Calculated properties

Compound; Symmetry; Functional; Remark; Result
GaInIr2; P4/mmm, no. 123; r²SCAN; with spin-orbit coupling; E_hull (compound itself excluded from the hull) 42 meV per atom
Ba2IrO4; C2; r²SCAN; with spin-orbit coupling; E_hull (compound itself excluded from the hull) 31 meV per atom
BNOPdSr2; P4/nmm, no. 129; r²SCAN+rVV10; -; E_hull (compound itself excluded from the hull) 24 meV per atom
Ca2O12Pd5; P-1, no. 2; r²SCAN; -; "E_hull (compound itself excluded from the hull) 44 meV per atom; energy of cohesion 4.18 eV/atom"